DFT results

When Zr2RhAuSn2 (space group R3m) is calculated with DFT (PBE), the mean electron mass is 1.00 m_e.
We ran DFT (PBE) on Na6CS (space group Pmmm, no. 47) and found that its density of states within about 0.2 eV of the Fermi level is 0.302 states/eV per atom.
We ran GFN1-xTB (tight binding) on In2PAs (space group P3m1, no. 156) (uniaxial strain ε = -1% along [0001]) and found that its volume is 27.2 Å³/atom.
When AuAg2Cl3 (space group P-3m1, no. 164) is calculated with r2SCAN+D3(BJ)-ATM (remark: doubtful: it includes the strain energy of another functional's geometry), the energy of formation is -0.41 eV/atom.